crystal  symmetry  system  method  remark  ¹⁴N quadrupole coupling constant e²qQ/h [MHz]  atomic spin population (Voronoi partitioning) [electrons]
β-Si3N4  P63/m  Au on Si's site, charge 0, spin 1/2, about C1 symmetry, nucleus: N with 3 Si at 1.78 to 1.81 Å, 3.15 Å from the atom with the most spin  r²SCAN on HSE06 geometries  the ground state is unsure  -1.14  0.024